[GGA-PBE] wurtzite ZnS (P63mc), -3% uniaxial strain along [11-20], other dimensions held: theoretical lowest direct bandgap = 2.294 eV; vs experimental value: unstrained ZnS (2H, P63mc): band gap 3.91 eV (2 K, gap at Gamma)
[GGA-PBEsol] Mg2SO (No. 123), (001) in-plane biaxial strain of +0.5%: theoretical lowest direct bandgap = 3.088 eV
[DFT-LDA] Ge2CO6 (C222): theoretical lowest direct bandgap = 3.017 eV
[HSE06@PBE] GeSiO4 (No. 4), shear strain of +1.5% between the [001] and [010] directions: theoretical lowest direct bandgap = 5.907 eV